Relaxed structures from a DFT study of the reaction Zn(C2H5)2(g) → ZnC2H5* + C2H5* (dissociative adsorption) at the two atoms of one dimer (bare As and bare As) on clean InAs(001)-β2(2×4)

They can include metastable forms and reference structures, such as a clean host or a free molecule. Learned potentials proposed many of the starting structures, and made any amorphous part.

A slab (As56C4H34In44Zn), relaxed in r2SCAN+rVV10 with the first 56 atoms held:
139
Lattice="17.2042 0 0 0 17.2042 0 0 0 27.5" pbc="T T F"
H 0.987 0 6
H 3.314 0 6
H 7.615 0 6
H 9.589 0 6
H 11.916 0 6
H 16.217 0 6
H 3.314 4.301 6
H 5.288 4.301 6
H 7.615 4.301 6
H 11.916 4.301 6
H 13.89 4.301 6
H 16.217 4.301 6
H 0.987 8.602 6
H 3.314 8.602 6
H 7.615 8.602 6
H 9.589 8.602 6
H 11.916 8.602 6
H 16.217 8.602 6
H 3.314 12.903 6
H 5.288 12.903 6
H 7.615 12.903 6
H 11.916 12.903 6
H 13.89 12.903 6
H 16.217 12.903 6
As 2.15 0 6.994
As 6.452 0 6.994
As 10.753 0 6.994
As 15.054 0 6.994
As 2.15 4.301 6.994
As 6.452 4.301 6.994
As 10.753 4.301 6.994
As 15.054 4.301 6.994
As 2.15 8.602 6.994
As 6.452 8.602 6.994
As 10.753 8.602 6.994
As 15.054 8.602 6.994
As 2.15 12.903 6.994
As 6.452 12.903 6.994
As 10.753 12.903 6.994
As 15.054 12.903 6.994
In 2.15 2.15 8.514
In 6.452 2.15 8.514
In 10.753 2.15 8.514
In 15.054 2.15 8.514
In 2.15 6.452 8.514
In 6.452 6.452 8.514
In 10.753 6.452 8.514
In 15.054 6.452 8.514
In 2.15 10.753 8.514
In 6.452 10.753 8.514
In 10.753 10.753 8.514
In 15.054 10.753 8.514
In 2.15 15.054 8.514
In 6.452 15.054 8.514
In 10.753 15.054 8.514
In 15.054 15.054 8.514
As 12.895 2.11 9.97
As 4.327 2.176 10.028
As 0.049 2.254 9.963
As 8.62 2.251 10.023
As 8.622 6.346 10.023
As 4.325 6.42 10.027
As 12.895 10.712 9.971
As 4.325 10.781 10.026
As 0.049 10.857 9.964
As 8.621 10.855 10.021
As 4.325 15.031 10.027
As 8.621 14.956 10.022
As 12.97 6.445 10.137
As 17.192 6.415 10.128
As 12.97 15.049 10.137
As 17.192 15.018 10.128
In 8.687 0.001 11.371
In 8.7 8.6 11.359
In 4.393 0.001 11.472
In 16.98 0.125 11.473
In 4.38 8.601 11.46
In 16.979 8.726 11.471
In 13.326 0.076 11.562
In 13.164 4.18 11.6
In 4.436 4.298 11.633
In 13.327 8.677 11.56
In 13.166 12.784 11.597
In 4.435 12.908 11.625
In 17.135 4.229 11.697
In 8.673 4.297 11.706
In 17.134 12.834 11.697
In 8.672 12.906 11.698
As 2.097 0.013 12.838
As 10.943 0.006 12.802
As 2.093 8.614 12.841
As 6.566 8.579 12.846
As 10.946 8.602 12.805
As 6.567 17.159 12.875
As 2.251 4.301 13.201
As 10.882 4.295 13.218
As 2.253 12.916 13.199
As 10.882 12.91 13.212
As 15.176 0.914 13.261
As 15.12 3.416 13.253
As 6.534 4.288 13.327
As 15.176 9.516 13.259
As 15.12 12.018 13.253
As 6.533 12.906 13.317
In 2.894 1.993 14.336
In 10.198 1.987 14.328
In 2.891 6.617 14.315
In 10.196 6.611 14.315
In 2.895 10.607 14.319
In 10.201 10.602 14.307
In 2.901 15.229 14.321
In 10.189 15.224 14.316
In 6.554 1.888 14.65
In 6.551 10.512 14.616
In 6.551 6.68 14.661
In 6.552 15.261 14.718
As 4.453 7.339 16.244
As 4.465 9.822 16.227
As 8.642 9.822 16.225
As 4.462 1.249 16.25
As 8.646 1.245 16.258
As 8.647 7.339 16.256
As 4.442 15.971 16.26
As 8.662 15.967 16.269
H 5.689 12.953 16.764
H 7.45 12.969 16.763
C 6.571 12.774 17.396
Zn 6.583 10.901 18.003
H 6.547 14.781 18.296
H 6.46 8.402 18.429
C 6.563 13.727 18.596
C 6.589 9.273 19.082
H 5.687 13.563 19.23
H 7.447 13.588 19.223
H 8.747 9.048 19.328
H 5.694 9.303 19.714
C 7.844 9.101 19.941
H 7.808 8.185 20.539
H 7.978 9.934 20.635

A slab (As56C4H34In44Zn), relaxed in r2SCAN+rVV10 with the first 56 atoms held:
139
Lattice="17.2042 0 0 0 17.2042 0 0 0 27.5" pbc="T T F"
H 0.987 0 6
H 3.314 0 6
H 7.615 0 6
H 9.589 0 6
H 11.916 0 6
H 16.217 0 6
H 3.314 4.301 6
H 5.288 4.301 6
H 7.615 4.301 6
H 11.916 4.301 6
H 13.89 4.301 6
H 16.217 4.301 6
H 0.987 8.602 6
H 3.314 8.602 6
H 7.615 8.602 6
H 9.589 8.602 6
H 11.916 8.602 6
H 16.217 8.602 6
H 3.314 12.903 6
H 5.288 12.903 6
H 7.615 12.903 6
H 11.916 12.903 6
H 13.89 12.903 6
H 16.217 12.903 6
As 2.15 0 6.994
As 6.452 0 6.994
As 10.753 0 6.994
As 15.054 0 6.994
As 2.15 4.301 6.994
As 6.452 4.301 6.994
As 10.753 4.301 6.994
As 15.054 4.301 6.994
As 2.15 8.602 6.994
As 6.452 8.602 6.994
As 10.753 8.602 6.994
As 15.054 8.602 6.994
As 2.15 12.903 6.994
As 6.452 12.903 6.994
As 10.753 12.903 6.994
As 15.054 12.903 6.994
In 2.15 2.15 8.514
In 6.452 2.15 8.514
In 10.753 2.15 8.514
In 15.054 2.15 8.514
In 2.15 6.452 8.514
In 6.452 6.452 8.514
In 10.753 6.452 8.514
In 15.054 6.452 8.514
In 2.15 10.753 8.514
In 6.452 10.753 8.514
In 10.753 10.753 8.514
In 15.054 10.753 8.514
In 2.15 15.054 8.514
In 6.452 15.054 8.514
In 10.753 15.054 8.514
In 15.054 15.054 8.514
As 12.896 2.108 9.968
As 4.327 2.174 10.027
As 8.619 2.249 10.021
As 0.048 2.254 9.962
As 8.622 6.35 10.024
As 4.325 6.422 10.027
As 12.895 10.714 9.971
As 4.325 10.78 10.026
As 0.049 10.857 9.965
As 8.621 10.856 10.02
As 4.325 15.029 10.027
As 8.622 14.951 10.023
As 12.969 6.448 10.138
As 17.192 6.416 10.128
As 12.969 15.046 10.139
As 17.192 15.018 10.128
In 8.687 -0.001 11.369
In 8.699 8.605 11.362
In 4.393 0 11.471
In 16.98 0.125 11.471
In 4.382 8.602 11.462
In 16.979 8.728 11.473
In 13.327 0.075 11.56
In 13.166 4.179 11.593
In 4.435 4.297 11.629
In 13.323 8.682 11.563
In 13.161 12.782 11.604
In 4.438 12.905 11.628
In 17.134 4.23 11.695
In 8.672 4.297 11.7
In 17.134 12.833 11.698
In 8.672 12.902 11.703
As 2.096 0.014 12.835
As 10.944 0.004 12.797
As 2.095 8.617 12.843
As 10.943 8.622 12.812
As 6.567 8.582 12.85
As 6.567 17.157 12.873
As 2.25 4.3 13.197
As 10.887 4.289 13.202
As 2.255 12.913 13.202
As 10.874 12.897 13.228
As 15.176 0.915 13.259
As 15.12 3.417 13.25
As 6.533 4.286 13.32
As 15.176 9.516 13.262
As 15.12 12.018 13.255
As 6.534 12.902 13.321
In 2.893 1.994 14.332
In 10.201 1.987 14.321
In 2.89 6.614 14.311
In 10.202 6.605 14.288
In 2.898 10.606 14.329
In 10.184 10.595 14.349
In 2.901 15.23 14.316
In 10.19 15.223 14.311
In 6.555 1.889 14.644
In 6.55 10.51 14.631
In 6.552 6.674 14.655
In 6.554 15.261 14.719
As 4.462 1.254 16.245
As 4.452 7.334 16.241
As 8.659 7.307 16.238
As 4.468 9.816 16.236
As 8.649 1.253 16.251
As 8.617 9.792 16.261
As 4.44 15.977 16.254
As 8.667 15.976 16.262
H 5.72 13.023 16.677
H 7.484 12.988 16.726
C 6.582 12.848 17.338
Zn 6.503 11.033 18.096
H 6.585 14.881 18.188
H 6.519 7.792 18.423
C 6.567 13.834 18.512
H 5.672 13.709 19.127
H 8.01 8.359 19.158
H 7.431 13.689 19.165
C 6.928 8.304 19.299
C 6.309 9.684 19.487
H 5.23 9.591 19.66
H 6.747 7.651 20.16
H 6.715 10.15 20.394

A slab (As56C4H34In44Zn), relaxed in r2SCAN+rVV10 with the first 56 atoms held:
139
Lattice="17.2042 0 0 0 17.2042 0 0 0 27.5" pbc="T T F"
H 0.987 0 6
H 3.314 0 6
H 7.615 0 6
H 9.589 0 6
H 11.916 0 6
H 16.217 0 6
H 3.314 4.301 6
H 5.288 4.301 6
H 7.615 4.301 6
H 11.916 4.301 6
H 13.89 4.301 6
H 16.217 4.301 6
H 0.987 8.602 6
H 3.314 8.602 6
H 7.615 8.602 6
H 9.589 8.602 6
H 11.916 8.602 6
H 16.217 8.602 6
H 3.314 12.903 6
H 5.288 12.903 6
H 7.615 12.903 6
H 11.916 12.903 6
H 13.89 12.903 6
H 16.217 12.903 6
As 2.15 0 6.994
As 6.452 0 6.994
As 10.753 0 6.994
As 15.054 0 6.994
As 2.15 4.301 6.994
As 6.452 4.301 6.994
As 10.753 4.301 6.994
As 15.054 4.301 6.994
As 2.15 8.602 6.994
As 6.452 8.602 6.994
As 10.753 8.602 6.994
As 15.054 8.602 6.994
As 2.15 12.903 6.994
As 6.452 12.903 6.994
As 10.753 12.903 6.994
As 15.054 12.903 6.994
In 2.15 2.15 8.514
In 6.452 2.15 8.514
In 10.753 2.15 8.514
In 15.054 2.15 8.514
In 2.15 6.452 8.514
In 6.452 6.452 8.514
In 10.753 6.452 8.514
In 15.054 6.452 8.514
In 2.15 10.753 8.514
In 6.452 10.753 8.514
In 10.753 10.753 8.514
In 15.054 10.753 8.514
In 2.15 15.054 8.514
In 6.452 15.054 8.514
In 10.753 15.054 8.514
In 15.054 15.054 8.514
As 12.896 2.109 9.97
As 4.326 2.175 10.028
As 0.049 2.251 9.964
As 8.621 2.254 10.022
As 4.326 6.419 10.028
As 8.622 6.353 10.026
As 12.896 10.708 9.97
As 4.325 10.779 10.026
As 0.048 10.857 9.965
As 8.62 10.853 10.018
As 4.325 15.025 10.028
As 8.62 14.956 10.02
As 12.97 6.445 10.137
As 17.192 6.414 10.128
As 12.97 15.049 10.135
As 17.192 15.015 10.129
In 8.699 0.001 11.366
In 8.701 8.606 11.37
In 16.984 0.122 11.474
In 4.383 8.599 11.46
In 16.974 8.727 11.472
In 4.389 17.201 11.467
In 13.329 0.076 11.56
In 13.168 4.18 11.597
In 4.436 4.296 11.633
In 13.328 8.676 11.562
In 13.161 12.783 11.592
In 4.432 12.902 11.631
In 17.139 4.227 11.697
In 8.674 4.301 11.704
In 17.132 12.831 11.702
In 8.662 12.904 11.692
As 2.099 0.001 12.844
As 2.091 8.603 12.833
As 10.951 8.608 12.812
As 10.95 17.202 12.804
As 6.564 8.598 12.853
As 6.572 17.184 12.86
As 2.254 4.292 13.204
As 10.887 4.294 13.211
As 2.25 12.901 13.204
As 10.87 12.902 13.188
As 15.179 0.913 13.26
As 15.123 3.415 13.252
As 6.536 4.295 13.327
As 15.174 9.52 13.264
As 15.111 12.022 13.256
As 6.531 12.896 13.321
In 2.902 1.983 14.335
In 10.208 1.985 14.32
In 2.892 6.611 14.314
In 10.203 6.609 14.311
In 2.879 10.586 14.33
In 10.218 10.605 14.328
In 2.903 15.213 14.325
In 10.209 15.206 14.313
In 6.56 1.898 14.652
In 6.551 6.689 14.657
In 6.518 10.507 14.656
In 6.563 15.276 14.673
H 12.025 11.194 15.933
As 4.472 1.234 16.248
As 8.654 7.34 16.249
As 4.45 7.355 16.239
As 8.618 9.83 16.214
As 4.467 15.954 16.249
As 8.666 15.967 16.248
As 8.657 1.248 16.25
As 4.436 9.838 16.25
H 6.642 12.638 16.599
H 11.416 13.533 16.552
C 11.982 11.495 16.995
Zn 9.145 12.587 17.181
C 11.097 12.718 17.214
H 13.026 11.683 17.265
C 7.231 12.799 17.512
H 11.639 10.623 17.555
H 7.08 13.855 17.769
H 11.276 13.101 18.228
H 6.816 10.848 18.407
C 6.707 11.909 18.642
H 5.645 12.088 18.838
H 7.245 12.089 19.576
